DFT results

Compound	Symmetry	Method	Density of states at the Fermi energy including spin-orbit interaction [per eV per atom]
Cu2NiSnSe4	C2	DFT (r2SCAN)	0.11
tetragonal MnPd<sub>6</sub>Bi	P4/mmm	DFT (r2SCAN)	0.55
monoclinic PdPtSn<sub>2</sub>	P2<sub>1</sub>/m	DFT (r2SCAN)	0.36
Ba2In4Ga3Sn	P-4m2	DFT (r2SCAN)	0.24
monoclinic Pd<sub>3</sub>Pt<sub>4</sub>Zn<sub>2</sub>	C2/m	DFT (r2SCAN)	0.78
cubic MgTiAu<sub>2</sub>	Fm-3m	DFT (r2SCAN)	0.65
rhombohedral Sr<sub>2</sub>Au<sub>15</sub>Sb<sub>2</sub>	R-3m	DFT (r2SCAN)	0.31
MnPdSb6	C2/m	r²SCAN+rVV10	0.43